Calculated properties

rev-vdW-DF2 predicts that AlHCl/Cu(111) has a net Bader charge on the adsorbate of 0.55 e, a work function change on adsorption (one adsorbate per 0.9 nm²) of 0.32 eV and a highest harmonic wavenumber of the adsorbate of 1387 cm-1.
r2SCAN on PBEsol geometries predicts that randomly placed interstitial O atoms in Mo3Al (space group Pm-3n) (6.2 per 100 lattice sites) has a rough share of the projected density of states at the Fermi level (on Al) of 1 %, a rough share of the projected density of states at the Fermi level (on Mo) of 97 % and a rough share of the projected density of states at the Fermi level (on O) of 2 %.
r2SCAN+rVV10 predicts that SiH3(NiPr2) adsorbed on the clean Si-Co-Si-terminated CoSi2(111) surface (intact molecule, surface coverage 0.91 nm^-2) (remark: not checked against measurements; at best metastable, as a reacted form is lower in r2SCAN+rVV10) has an adsorption energy (negative if bound) of -0.75 eV.
scalar-relativistic PBE0 gives an isolated neutral Rh–In atom pair (lowest electronic state found, head-on collision, vs. center-of-mass energy) (remark: not checked against measurements) a distance of closest approach (at 1 eV) of 1.954 Å, a distance of closest approach (at 3 eV) of 1.862 Å, a distance of closest approach (at 10 eV) of 1.687 Å, a distance of closest approach (at 30 eV) of 1.475 Å, a distance of closest approach (at 100 eV) of 1.205 Å and a distance of closest approach (at 300 eV) of 0.949 Å.